We ran r2SCAN+U+rVV10 on Tl2WCl6 (I4/mmm) and found that its E_f is -1.2 eV atom⁻¹.
We ran DFT (r2SCAN) on ErNiP (P6_3/mmc) and found that its λ is 0.33, its Σλ_ν/λ for the three lowest phonon branches (ν = 1–3) is 15 %, its Tc (superconducting, no 4f moments) is 0.00 K, its SC transition temperature including gap anisotropy in the absence of 4f moments is 0.00 K, its electronic heat capacity coefficient renormalised by electron-phonon coupling is 4.1 mJ/(K² mol of formula units) and its N_↑(EF) + N_↓(EF) is 0.44 per eV per atom.
We ran r2SCAN+U on double perovskite Ca2CoWO6 (at 300 K) and found that its lattice thermal conductivity is 4.7 W m-1 K-1, its phonon thermal conductivity of the isotopically pure crystal is 4.7 W m-1 K-1, its κph with boundary scattering for 100 nm grains is 3.5 W m-1 K-1, its lattice thermal diffusivity αL is 1.7 mm²/s, its heat capacity at constant volume (Cv) is 2.79 MJ/(m³ K) and its heat-capacity-weighted relative anharmonic linewidth (% of phonon frequency) is 2.3.
When CaAgTaS4 (Cmcm) is calculated with r2SCAN+rVV10, the Ag phonon band center is 68 cm⁻¹, the Ca phonon band center is 174 cm⁻¹, the Ta phonon band center is 146 cm⁻¹ and the S phonon band center is 237 cm⁻¹.
We ran r2SCAN and HSE06 on CsPdAlF6 (Pnma) and found that its highest polar LO phonon frequency is 688 cm⁻¹.
We ran r2SCAN+U and HSE06 on BiCrAsO6 (C2) (remark: signs depend on the cell's orientation) and found that its piezoelectric charge coefficient d34 is 50.8 pC/N and its piezoelectric charge coefficient d36 is 41.4 pC/N.
We ran HSE06 + spin-orbit coupling on electrons in the conduction band of Ag2GeSiTe4 (Fmm2) and found that its 600 K Seebeck coefficient when doped to 1e+18 carriers per cubic centimeter is -352 μV/K, its 600 K Seebeck coefficient when doped to 1e+19 carriers per cubic centimeter is -224 μV/K and its 600 K Seebeck coefficient when doped to 1e+20 carriers per cubic centimeter is -97 μV/K.
When Cs2Hg3I8·H2O (Cm) is calculated with r2SCAN+rVV10, the energy above the convex hull is 0.0 meV per atom, the cohesive energy is 2.29 eV atom⁻¹, the mass per unit volume is 5.41 g/cm3 and the DFT+SOC formation energy is -0.852 eV atom⁻¹.
We ran r2SCAN+U on CuCrO2 (P6_3/mmc) (at 300 K) and found that its third- to second-order force ratio F3/F2 in percent at classical thermal displacements is 16, its 4ph percentage of the scattering rate of heat-carrying modes is 14 and its percentage contribution of tunneling to thermal conductivity is 0.00.
We ran DFT (r2SCAN) on Lu2WO6 (P2/c) and found that its √⟨u²⟩ per Cartesian component for Lu at 0 K is 0.029 angstrom, its √⟨u²⟩ per Cartesian component for W at 0 K is 0.025 angstrom and its √⟨u²⟩ per Cartesian component for O at 0 K is 0.053 angstrom.
We ran r2SCAN+U on Ca2AlWO6 (P2_1/c) (remark: without LO-TO splitting) and found that its highest Γ-point phonon frequency is 846 cm⁻¹.
We ran DFT (r2SCAN) on Y2TeO6 (P2_12_12_1) (at 600 K) and found that its 50% thermal conductivity accumulation frequency is 59 cm⁻¹ and its 90% thermal conductivity accumulation frequency is 127 cm⁻¹.
When electrons in the conduction band of orthorhombic BaSi2 is calculated with r2SCAN + spin-orbit coupling (remark: The undoped crystal's own electrons and holes change the coefficient by 10 μV/K or more up to 10¹⁸ per cm³ at 900 K, and the second set's often at heavier doping and lower temperature too. Those values hang on the gap, and on giving electrons and holes the same relaxation time. r2SCAN usually makes a gap too narrow. HSE06 gives these bands a gap of 1.28 eV), the maximum power factor per unit relaxation time (PF/τ) for Seebeck magnitudes ≥ 100 μV/K at 300 K is 15 ×10¹⁰ W/(m K² s).
When holes in CdZn3Se4 (Amm2) is calculated with HSE06 + spin-orbit coupling, the peak thermoelectric power factor per relaxation time at 300 K is 6.5 ×10¹⁰ W/(m K² s), the peak thermoelectric power factor per relaxation time at 600 K is 21 ×10¹⁰ W/(m K² s) and the peak thermoelectric power factor per relaxation time at 900 K is 40 ×10¹⁰ W/(m K² s).
When Nd4N2Te3 (Pnma) is calculated with r2SCAN+rVV10, the max. phonon frequency is 622 cm⁻¹, the arithmetic mean of the phonon frequencies is 186 cm⁻¹, the Debye temperature from the mean phonon frequency is 356 K, the largest gap in the vibrational density of states (VDOS) is 152 cm⁻¹, the vibrational zero-point energy is 34.6 meV per atom and the heat capacity per unit mass at constant volume and 298 K is 0.206 J/g·K.
When La2ScSbO7 (Imma) (at 600 K) is calculated with DFT (r2SCAN), the κL ∥ a (within one 100 nm grain) is 1.6 W m-1 K-1, the b-axis lattice thermal conductivity of a single 100 nm grain is 1.9 W m-1 K-1 and the κL along c in a single 100 nm grain is 1.6 W m-1 K-1.
We ran hybrid DFT (HSE06) on Nd2As4O9 (P-1) and found that its ε∞ is 3.59, its refractive index n is 1.89, its Δn is 0.068, its sub-bandgap reflectance is 0.096 and its high-frequency polarizability α∞ is 26.4 Å³ per formula unit.
When Nowotny–Juza LiZnN is calculated with r2SCAN + spin-orbit coupling (remark: The undoped crystal's own electrons and holes change the coefficient by 10 μV/K or more up to 10¹⁸ per cm³ at 900 K, and the second set's often at heavier doping and lower temperature too. Those values hang on the gap, and on giving electrons and holes the same relaxation time. r2SCAN usually makes a gap too narrow. HSE06 gives these bands a gap of 1.90 eV), the thermoelectric power of the undoped crystal at 600 K with density-of-states scattering is -841 μV/K and the thermoelectric power of the undoped crystal at 900 K with density-of-states scattering is -548 μV/K.
When InAsO4 (I4_1/amd) (at 300 K) is calculated with DFT (r2SCAN), the third- to second-order force ratio F3/F2 in percent at classical thermal displacements is 14, the 4ph percentage of the scattering rate of heat-carrying modes is 9 and the percentage contribution of tunneling to thermal conductivity is 7.
We ran r2SCAN+U and HSE06 on Sr2HoMoO6 (P21/c) and found that its highest polar LO phonon frequency is 731 cm⁻¹.
When holes in InBF4 (Pnma) is calculated with r2SCAN + spin-orbit coupling (remark: The holes are so heavy that they may hop rather than move in bands, which the calculation assumes), the 900 K Seebeck coefficient when doped to 1e+18 carriers per cubic centimeter is 896 μV/K, the 900 K Seebeck coefficient when doped to 1e+19 carriers per cubic centimeter is 697 μV/K, the 900 K Seebeck coefficient when doped to 1e+20 carriers per cubic centimeter is 499 μV/K and the 900 K Seebeck coefficient when doped to 1e+21 carriers per cubic centimeter is 299 μV/K.
We ran r2SCAN+rVV10 on La3CuSnSe7 (P63) (at 300 K) and found that its 50% thermal conductivity accumulation frequency is 29 cm⁻¹ and its 90% thermal conductivity accumulation frequency is 72 cm⁻¹.
We ran r2SCAN + spin-orbit coupling on electrons in the conduction band of ZnAlON (Pca2_1) and found that its 900 K Seebeck coefficient when doped to 1e+18 carriers per cubic centimeter is -477 μV/K, its 900 K Seebeck coefficient when doped to 1e+19 carriers per cubic centimeter is -283 μV/K and its 900 K Seebeck coefficient when doped to 1e+20 carriers per cubic centimeter is -115 μV/K.
We ran hybrid DFT (HSE06) on O 1s core-level photoemission in tetragonal Zn2TiO4 and found that its core-electron binding energy (CEBE) measured from the VB top is 526.75 eV.